{"compound": "Ni4CuAl5(101) surface", "space_group": "No. 123", "system": "8.5 Å film", "method": "BEEF-vdW", "electronic DOS in a window of about ±0.2 eV centered on the Fermi energy [states/eV per atom]": 0.473}
{"compound": "MgMnRhPt(110) surface", "space_group": "No. 216", "system": "6.5 Å film", "method": "LDA", "electronic DOS in a window of about ±0.2 eV centered on the Fermi energy [states/eV per atom]": 0.847, "spin polarization ratio near the Fermi energy [%]": 34.71, "highest spin moment of any atom [Bohr magnetons]": 3.628}